According to r2SCAN+rVV10, Pb substituting for Pt in Pt (Fm-3m) (1 in 27) has a N(E) within ~0.4 eV of E_F of 1.297 states/eV per atom. At the r2SCAN level, a neutral Ca vacancy (14-fold site) in Ca₅InGa₂ (Fmmm) (32-atom simulation cell) shows a N(E) within ~0.4 eV of E_F of 0.701 states/eV per atom. At the PBEsol level, Nb₂Te₃ (P2₁/m) (remark: doubtful: it relaxed to a cell whose proportions differ from the given one's by over 8%) shows a N(E) within ~0.4 eV of E_F of 0.510 states/eV per atom. At the r2SCAN level, neutral antisite Co on the Pt sublattice in Co₂Pt (Pnma) (24-atom simulation cell) shows a N(E) within ~0.4 eV of E_F of 0.838 states/eV per atom, a spin polarisation in the vicinity of the Fermi level of -70.46 %, a net magnetic moment of the simulation cell (spin only) of 35.6 μB and a maximum spin magnetic moment on a single atom of 2.119 μB. According to HSE06, In substituting for Bi in BaPd4Bi2 (P42/mnm) (1 in 8) has a N(E) within ~0.4 eV of E_F of 0.416 states/eV per atom. At the r2SCAN level, As replacing P in Y₂PTe (R3̄m) (dopant: As, 7.69%) shows a N(E) within ~0.4 eV of E_F of 0.347 states/eV per atom. According to TASK, neutral interstitial Ca in Ca₂Au₈Sn (P1̄) (33-atom simulation cell) (remark: doubtful: the cell, or its vacuum, may be too small for this result) has a N(E) within ~0.4 eV of E_F of 0.258 states/eV per atom. According to TM, neutral interstitial H in Ca₂Rh₃CuSb₄ (P4̄m2) (30-atom simulation cell) has a N(E) within ~0.4 eV of E_F of 0.515 states/eV per atom. According to r2SCAN-L, Ru₅CuAl₆ (C2/m) has a N(E) within ~0.4 eV of E_F of 0.525 states/eV per atom. At the PBEsol level, Ag replacing Ru (site 5 of 5) in Ru₅Co (P3̄m1) (dopant: Ag, 2.5%) shows a N(E) within ~0.4 eV of E_F of 0.958 states/eV per atom, a spin polarisation in the vicinity of the Fermi level of -3.96 % and a maximum spin magnetic moment on a single atom of 1.178 μB. According to HSE06, Br replacing Se in Pd₃Se (Cmcm) (site fraction 1/8) has a N(E) within ~0.4 eV of E_F of 0.296 states/eV per atom. According to r2SCAN, Mn replacing Fe in FeNi₅P (P4/mmm) (site fraction 1/4) has a N(E) within ~0.4 eV of E_F of 0.486 states/eV per atom, a spin polarisation in the vicinity of the Fermi level of -17.64 %, a net magnetic moment of the simulation cell (spin only) of 19.83 μB and a maximum spin magnetic moment on a single atom of 3.877 μB. According to r2SCAN, Mg₂In₉Bi (P4/mmm) has a N(E) within ~0.4 eV of E_F of 0.417 states/eV per atom. At the SOGGA11 level, Ni substituting for Pt in Mg5YPt (Cmcm) (1 in 6) shows a N(E) within ~0.4 eV of E_F of 0.490 states/eV per atom. At the rMS-RPBEl level, As substituting for Si in Ti3FeAl3Si2 (P31m) (1 in 6) shows a N(E) within ~0.4 eV of E_F of 0.720 states/eV per atom. According to r2SCAN, Pt replacing Co in Nb₂CoSi₂ (C2/m) (site fraction 1/6) has a N(E) within ~0.4 eV of E_F of 0.496 states/eV per atom. According to r2SCAN+rVV10, Co₇Pd₂Ni₅ (P3m1) has a N(E) within ~0.4 eV of E_F of 0.987 states/eV per atom, a spin polarisation in the vicinity of the Fermi level of -69.95 % and a maximum spin magnetic moment on a single atom of 1.992 μB. According to PBEsol, RbCuFCl₂ (I4/mcm) has a N(E) within ~0.4 eV of E_F of 0.220 states/eV per atom. At the LDA level, a neutral Al vacancy in Ti₇Al (Fm3̄m) (32-atom simulation cell) shows a N(E) within ~0.4 eV of E_F of 1.494 states/eV per atom. At the HSE06 level, a neutral Hf vacancy (site 2 of 2) in ordered Hf₀.₈Zr₀.₂C (I4/mmm) (50-atom simulation cell) shows a N(E) within ~0.4 eV of E_F of 0.169 states/eV per atom. At the HSE12s level, Mn₅Si (P6̄2m) shows a N(E) within ~0.4 eV of E_F of 0.559 states/eV per atom. According to MVS, Hg replacing Zn (site 2 of 2) in BaPdZn₂ (R3m) (site fraction 1/16) has a N(E) within ~0.4 eV of E_F of 0.539 states/eV per atom. According to r2SCAN-L, L12 Mg3In (Pm-3m) has a N(E) within ~0.4 eV of E_F of 0.387 states/eV per atom. At the HSE06 level, LaYAl2 (I4/mmm) shows a N(E) within ~0.4 eV of E_F of 0.286 states/eV per atom.